compound, space group, system, method, remark, result
IrPt, Pm-3m, -, DFT (PBEsol), doubtful: the cell is unstable against strain in DFT, C11 77.44 GPa; C12 434.4 GPa; C44 216.2 GPa
Y2AlN3, P63mc, fixed In2AlN3 cell, SevenNet-0 (machine-learned potential), -, C11 163.2 GPa; C12 131.4 GPa; C13 134.3 GPa; C33 214.7 GPa; C44 -0.09 GPa
ordered Si2.5Ge0.5C2, R3m, -, PET-MAD-S 1.6 (machine-learned potential), -, C11 318.5 GPa; C12 86.61 GPa; C13 1.29 GPa; C33 102.5 GPa; C44 -27.77 GPa
FeIrPd2, Fm-3m, -, MACE-MPA-0 (machine-learned potential), -, C11 120.0 GPa; C12 220.7 GPa; C44 98.80 GPa